First-principles data

| crystal | space group | system | functional | remark | substitution energy [eV] |
|---|---|---|---|---|---|
| Zr₃Ti₃Sn₂Si | P6̄2m | Zr-site Mo, 1 in 9 | HSE06 | - | 1.62 |
| Ba3UAgS6 | R-3c | Zn substituting for Ag, 1 in 4 | PBEsol | - | 0.40 |
| Ba₃YSb₃ | C2/c | Ba-site Rb (4-fold site), 1 in 12 | PBEsol | - | 1.64 |
| CaLa₃Se₄ | Cmmm | Se-site S (next to 2 Ca and 4 La), 1 in 16 | HSE06 | doubtful: it includes the strain energy of another functional's geometry | -0.23 |